* a-HfO2 between two Ti3AlC(001) contacts, Al atom (bonded to 1 O at 1.85 Å and 7 Ti at 2.85 to 3.22 Å; in the electrode's outer plane) in a stack: PBEsol ΔSCF on r2SCAN geometries (remark: atoms' shifts narrowly missed their lab check; one small model of the interface; the stack's own moments are left out; the frozen core made Al's shifts 12% off in test molecules) ΔE_B(Al 2p) relative to the mean line inside the electrode 0.69 eV, initial-state Al 2p CLS (vs. electrode interior average) 0.61 eV, final-state contribution to the Al 2p core-level shift relative to the mean line inside the electrode 0.08 eV
* wurtzite AlN, Ru on the Al site, charge +1, atom: Al with 4 N at 1.88 to 1.96 Å, 4.8 Å from the defect: r2SCAN ΔSCF (remark: such values missed their lab check, which had only other elements) Al 2p core-electron binding energy shift (ΔCEBE) relative to the pristine lattice 0.55 eV, initial-state contribution to the Al 2p core-level shift relative to the perfect crystal 0.59 eV, ΔE_B(Al 2p) due to final-state effects (vs. the pristine host) -0.04 eV
* α-Al2O3 (space group R-3c), interstitial H next to interstitial H, charge +2, atom: Al with 6 O at 1.81 to 2.21 Å, 4.0 Å from the defect: PBEsol ΔSCF on r2SCAN geometries (remark: such values missed their lab check, which had only other elements) Al 2p core-electron binding energy shift (ΔCEBE) relative to the pristine lattice 0.81 eV
* a-Al2O3-coated a-SiO2, Al atom (bonded to 5 O at 1.73 to 1.91 Å; 4.3 Å into the amorphous Al2O3 from the interface) in a stack: r2SCAN ΔSCF on HSE06 geometries (remark: atoms' shifts narrowly missed their lab check; one small model of the interface; the frozen core made Al's shifts 12% off in test molecules) Al 2p CLS vs. mean BE inside a-Al2O3 -0.31 eV
* amorphous Al2O3 on amorphous InGaZn4O7, Al atom (bonded to 4 O at 1.70 to 1.79 Å; 5.5 Å into the amorphous Al2O3 from the interface) in a stack: r2SCAN ΔSCF on HSE06 geometries (remark: atoms' shifts narrowly missed their lab check; one small model of the interface; the frozen core made Al's shifts 12% off in test molecules) Al 2p CLS vs. mean BE inside a-Al2O3 -0.41 eV
* monoclinic HfO2 (space group #14), Al on the Hf site paired with a H interstitial, charge -2, atom: Al with 6 O at 1.84 to 2.23 Å, part of the defect: PBEsol ΔSCF on r2SCAN geometries (remark: such values missed their lab check, which had only other elements) Al 2p core-level binding energy shift relative to substitutional Al on the Hf site in charge state -1 -0.39 eV
* amorphous-Al2O3/β-Ga2O3(-201) stack, Al atom (bonded to 6 O at 1.85 to 2.02 Å; at the interface) in a stack: PBEsol ΔSCF on HSE06 geometries (remark: atoms' shifts narrowly missed their lab check; one small model of the interface; the glass has partly ordered; the frozen core made Al's shifts 12% off in test molecules) Al 2p CLS vs. mean BE inside a-Al2O3 0.33 eV, initial-state Al 2p core-level shift with respect to the average line position inside the a-Al2O3 0.60 eV, final-state part of the Al 2p CLS (vs. a-Al2O3 interior mean) -0.27 eV
* amorphous ZrO2 on amorphous Al2O3, Al atom (bonded to 3 O at 1.84 to 1.86 Å and 1 Zr at 3.18 Å; 1.6 Å from the defect's centre; 0.2 Å into the amorphous ZrO2 from the interface) at an O vacancy (charge 0; 1.7 Å into the amorphous ZrO2 from the interface) in a stack: HSE06 ΔSCF (remark: atoms' shifts narrowly missed their lab check; one small model of the interface; the frozen core made Al's shifts 12% off in test molecules) Al 2p core-level shift (CLS) referenced to the same atom in the defect-free cell -1.19 eV
* W(110)/a-Al2O3/W(110), Al atom (bonded to 2 O at 1.80 to 1.85 Å, 3 W at 2.61 to 3.24 Å and 1 Al at 2.81 Å; 2.1 Å into the amorphous Al2O3 from the electrode's outer plane) in a stack: LAK ΔSCF on r2SCAN geometries (remark: atoms' shifts narrowly missed their lab check; one small model of the interface; the stack has a lower, rebuilt form; the shift's zero is unsure by a few tenths of an eV; the frozen core made Al's shifts 12% off in test molecules) Al 2p core-level shift with respect to the mean binding energy in a-Al2O3 3–5.5 Å from the metal -2.36 eV
* diamond-cubic Ge (space group #227), substitutional Al impurity paired with a F interstitial, at the measured lattice, charge 0, atom: Al with 1 F at 1.74 Å and 3 Ge at 2.41 to 2.42 Å, part of the defect: HSE06 ΔSCF on r2SCAN geometries (remark: such values missed their lab check, which had only other elements; one k-point can split like atoms by about 0.3 eV) Al 2p core-level binding energy shift relative to substitutional Al on the Ge site in charge state -1 0.91 eV
* (0001) Al0.25Ga0.75N capped with Al2O3, Al atom (bonded to 5 O at 1.81 to 1.97 Å; 2.1 Å from the defect's centre; 1.8 Å into the amorphous Al2O3 from the interface at the Ga face (0001) of Al0.25Ga0.75N) at an O vacancy (charge 0; 0.8 Å into the amorphous Al2O3 from the interface at the Ga face (0001) of Al0.25Ga0.75N) in a stack: r2SCAN ΔSCF on HSE06 geometries (remark: atoms' shifts narrowly missed their lab check; one small model of the interface; the glass has partly ordered; the frozen core made Al's shifts 12% off in test molecules; includes this model's interface dipole) Al 2p binding energy shift referenced to the average in the interior of defect-free Al0.25Ga0.75N 1.07 eV
* a-Al2O3-coated a-In3GaZn2O8, Al atom (bonded to 4 O at 1.77 to 1.91 Å and 1 N at 1.99 Å; bonded to the added N; 5.1 Å into the amorphous Al2O3 from the interface) at an O vacancy with added N (charge -1; 5.3 Å into the amorphous Al2O3 from the interface) in a stack: r2SCAN ΔSCF on HSE06 geometries (remark: atoms' shifts narrowly missed their lab check; one small model of the interface; the frozen core made Al's shifts 12% off in test molecules) E_B − ⟨E_B⟩ for Al 2p (average taken inside the amorphous Al2O3 without the defect) -1.12 eV
* wurtzite ZnO (space group #186), Al on the Zn site paired with Sn on the Zn site, charge +1, atom: Al with 4 O at 1.76 to 1.80 Å, part of the defect: r2SCAN ΔSCF (remark: such values missed their lab check, which had only other elements) Al 2p core-level binding energy shift relative to substitutional Al on the Zn site in charge state +1 -0.22 eV, initial-state term of ΔE_B(Al 2p) (reference: Al on the Zn site, defect charge +1) -0.16 eV, final-state contribution to the Al 2p core-level shift relative to Al on the Zn site in charge state +1 -0.06 eV
* (110) In0.5Ga0.5As capped with Al2O3, Al atom (bonded to 5 O at 1.76 to 2.00 Å; 5.4 Å into the amorphous Al2O3 from the interface) in a stack: HSE06 ΔSCF (remark: atoms' shifts narrowly missed their lab check; one small model of the interface; the alloy is an ordered stand-in; the frozen core made Al's shifts 12% off in test molecules) Al 2p CLS vs. mean BE inside a-Al2O3 -0.20 eV
* Al2O3 on a 4H-SiC(0001) substrate, Al atom (bonded to 5 O at 1.75 to 1.94 Å; 1.6 Å into the amorphous Al2O3 from the interface at the C face (000-1) of 4H-SiC) in a stack: r2SCAN ΔSCF on HSE06 geometries (remark: atoms' shifts narrowly missed their lab check; one small model of the interface; the frozen core made Al's shifts 12% off in test molecules) Al 2p CLS vs. mean BE inside a-Al2O3 -0.37 eV
* amorphous Al2O3 between TiN(001) electrodes with 5.2 more O per nm², Al atom (bonded to 5 O at 1.76 to 2.00 Å; 2.2 Å from the defect's centre; 4.0 Å into the amorphous Al2O3 from the electrode's outer plane) at an O vacancy (3.9 Å into the amorphous Al2O3 from the electrode's outer plane) in a stack: LAK ΔSCF on r2SCAN geometries (remark: atoms' shifts narrowly missed their lab check; one small model of the interface; the stack has a lower, rebuilt form; the frozen core made Al's shifts 12% off in test molecules) Al 2p core-level shift (CLS) referenced to the same atom in the defect-free cell 0.35 eV